Simulation summary

When LaMnSbO6 [P312] is calculated with mBJ, the mean electron mass is 2.13 m_e.
When RbK2TaSe4 (rubidium potassium tantalum selenide) [I-42m] is calculated with r²SCAN, the mean electron mass is 1.05 m_e.
When PbAl2SnO6 (lead aluminum tin oxide) [Amm2] is calculated with BLYP, the mean electron mass is 0.75 m_e.
We ran PBEsol on Ag3ScIn2Se6 (silver scandium indium selenide) [C2/m] and found that its mean electron mass is 0.15 m_e.